First-principles data

| Compound | Symmetry | Case | Method | Result |
|---|---|---|---|---|
| CdNiPtZr | No. 216 | - | PBEsol | crystal density 11.63 g/cc; mean nearest-neighbor separation 2.768 Å; a-axis length 6.393 Å; average distance d_avg from Zr to the 12 nearest atoms 2.911 Å |
| Ti2Pd2SiGe | Pmc21 | 4 + 4 superlattice | r²SCAN | crystal density 7.510 g/cc; mean nearest-neighbor separation 2.497 Å; a-axis length 3.802 Å; b-axis lattice constant 14.95 Å; lattice parameter c 6.368 Å; average distance d_avg from Si to the 9 nearest atoms 2.581 Å |
| ordered Cs₂.₅K₀.₅Sb | No. 187 | - | r²SCAN | crystal density 3.653 g/cc; mean nearest-neighbor separation 3.836 Å; a-axis length 6.469 Å; lattice parameter c 11.88 Å; average distance d_avg from Sb to the 11 nearest atoms 4.043 Å |
| ordered Hf₀.₅Zr₀.₅SeTe | No. 164 | 2 + 2 superlattice | r2SCAN+D3(BJ) | crystal density 6.727 g/cc; mean nearest-neighbor separation 2.747 Å; a-axis length 3.872 Å; lattice parameter c 25.97 Å; average distance d_avg from Zr to the 6 nearest atoms 2.795 Å; average distance d_avg from Hf to the 6 nearest atoms 2.773 Å |